Computed values

Ba2PbTeO6 [R-3] by DFT-r2SCAN => theoretical density 7.21 g/cm3, signed distance to the hull of all other phases (positive above) -17 meV/atom, cohesive energy per atom 4.73 eV atom⁻¹
CuFeF5 [C2] by r²SCAN+U => formation energy per atom -2.2 eV atom⁻¹